| compound | space group | theory | remark | average Na-site bond length (3 nearest neighbors) [angstrom] |
|---|---|---|---|---|
| NaPO3 | R3m | rev-vdW-DF2 | doubtful | 2.329 |